Simulation summary

Q: What does AM05 give for a neutral Al vacancy in PtAuAl4 (space group P4/mmm) (24-atom cell, from the pure elements) (remark: doubtful: it includes the strain energy of another functional's geometry)?
A: The formation energy is 2.06 eV.

Task: estimate the HSE12s result for tetragonal Ca2ZrPd9 (space group P4/mmm, No. 123).
Answer: density of states within about 0.4 eV of the Fermi level 0.284 states/eV per atom

Q: What does SCAN+rVV10 give for Ba4Ga (space group I4/m)?
A: The density of states within about 0.2 eV of the Fermi level is 0.860 states/eV per atom.

Task: estimate the r2SCAN result for the neutral phosphorus vacancy (V_P) in cubic copper thiophosphate (Cu3PS4) (space group P-43m, No. 215) (32 atoms per supercell).
Answer: mean outward shift of the defect site's first shell of neighbours 0.041 Å and largest shift of a host atom 0.112 Å